DFT results

InGaZnO₄ (amorphous, quench rate = 270 K/ps), In atom (bonded to 6 O; 3.49 Å from the defect) at an O vacancy holding one H (charge +1; as H on metal; the missing O was bonded to 2 In and 1 Ga; nearest metals Ga at 1.9 Å, In at 2.1 Å, In at 2.5 Å, Ga at 3.5 Å and In at 3.5 Å)
functional: r2SCAN
remark: not checked against measurements; a learned potential made the glass; without the cell's charged background, about 0.2 eV higher per unit of positive charge; with the core hole its sign may differ
initial-state In 1s binding-energy shift (relative to its element's mean in the defect-free film): -0.24 eV
initial-state In 1s binding-energy shift (relative to the same atom without the defect): 0.01 eV